First-principles data

[phonons alone in r2SCAN, at 300 K] Pd-Cu-Zn compound Pd2CuZn [#225]: r2SCAN electron mean free path at 300 K = 60.4 nm
[phonons alone in PBEsol, at 300 K] TiP-type PZr: 300 K mean free path of conduction electrons = 11.4 nm
[r²SCAN] Ca2Au3Sb [Pmm2]: ΔE_f = -0.79 eV per atom
[GGA-PBE] Y-Ir-Al compound YIrAl [#62]: ΔE_f = -0.94 eV per atom
[GGA-PBEsol] Li-Au-Al compound Li6Au7Al16 [#225]: volume per atom = 16.9 A^3/atom
[HSE06+D3] C4KN3 [#155]: theoretical smallest direct gap = 5.22 eV, ρ = 1.44 g/cm3, energy above the convex hull of competing phases = 352 meV per atom
[r²SCAN] MnFe2 [I4/mmm]: net magnetic moment μ = 0.00 μB/atom
[r²SCAN] Cs-Nb-Pt compound CsNbPt [#129]: width of the energy window where the principal components of Re ε differ in sign = 0.54 eV, chroma C* = 5, lightness L* = 68, a* (CIE 1976 L*a*b*) = -5, CIELAB b* = 1, lowest of the three principal plasma energies = 0.53 eV
[r²SCAN] Zr2Si3 (zirconium silicide) [#59]: electron-phonon resistivity at 300 K along the direction of highest conductivity = 16.56 μΩ-cm, electrical resistivity anisotropy ratio (max/min) = 2.58, electrical resistivity due to phonon scattering at 77 K, calculated with Ziman's formula and the r2SCAN functional = 1.94 μΩ-cm, phonon-limited temperature coefficient of resistivity α (r2SCAN, 300 K) = 0.404 % per K, Drude relaxation time at 300 K (r2SCAN) = 15.8 fs, unscreened plasma frequency ω_p from the r²SCAN functional = 3.78 eV
[GGA-PBE] AuBaBiLiP [#129]: volume per atom = 25.0 A^3/atom
[r²SCAN] ClF2Sc [#123]: volume per atom = 20.2 A^3/atom
[phonons alone in r2SCAN, at 300 K] Sc2HgH2 [I4/mmm]: r2SCAN electron mean free path at 300 K = 6.5 nm
[r²SCAN] K2CoInH6 (potassium cobalt indium hydride) [#225]: volume per atom = 12.6 A^3/atom
[r2SCAN+rVV10] Ge2Se3 [#4]: net magnetic moment μ = 0.00 μB/atom
[r²SCAN] HNTi2 [#156]: net magnetic moment μ = 0.00 μB/atom
[r2SCAN+rVV10] TiReRuSb (titanium rhenium ruthenium antimonide) [#129]: ΔE_f = -0.34 eV per atom